First-principles data

Ba₂SrCaBi₂ (P4̄m2) by vdW-DF2 → mean atomic volume 44 Å³ per atom
Ta₂RuPt (I4/mmm) by r²SCAN+D3(BJ)-ATM+SOC → mean atomic volume 16 Å³ per atom